Simulation summary

Calculations on CdAg₂SiTe₃S (Cm, monoclinic) with r²SCAN+rVV10 yield a largest acousto-optic figure of merit for longitudinal sound of 20.28 10⁻¹⁵ s³/kg, a largest Brillouin figure n⁷p²/ρv of 606.3 10⁻⁹ m² s/kg, a change of the mean refractive index with pressure of 2.44 10⁻³ per GPa and a largest stress-optic coefficient of 77.9 per TPa.
With r²SCAN+rVV10, we obtain for rubidium tetrafluoroaluminate (RbAlF₄) (P6̄2m, hexagonal) a largest acousto-optic figure of merit for longitudinal sound of 1.46 10⁻¹⁵ s³/kg, a largest Brillouin figure n⁷p²/ρv of 37.1 10⁻⁹ m² s/kg, a change of the mean refractive index with pressure of 7.18 10⁻³ per GPa and a largest stress-optic coefficient of 0.76 per TPa.